{"compound": "α-quartz SiO2(0001) with 9.7 F per nm²", "system": "band of the Si-F stretch of F bonded to Si (the lower in wavenumber of 2 such; one mode per cell), 1.4 nm² cell", "method": "r2SCAN+rVV10", "⟨d⟩ of the stretching bonds [Å]": 1.575, "Cartesian IFC between the bonded atoms in the bond direction [eV/Å²]": 32.1}
{"compound": "Si(110) with adsorbed H covering the rest of the surface", "system": "band of the Ge-H stretch of GeH bonded to Ge and two Si (one mode per cell) at the reacting site before the step GeH3* → GeH* + H2(g) (at two bonded surface atoms (Ge-GeH3 and Ge-H)), 1.3 nm² cell", "method": "rev-vdW-DF2", "⟨d⟩ of the stretching bonds [Å]": 1.556}